Formula & System & Theory & Remark & ΔH relative to AbA BcB [meV per unit cell] & van der Waals gap (distance between facing atomic planes) [Å] \\
\hline
a bilayer of MoSSe (Se-Mo-S from the bottom) on MoSSe (S-Mo-Se from the bottom) midway between AbA BcB and AbA CaC stacking & under a vertical pressure of 1 GPa, sites lettered from the bottom, anions in capitals & optB86b-vdW & not checked against measurements; sensitive to the choice of valence shells & 20.88 & 3.210 \\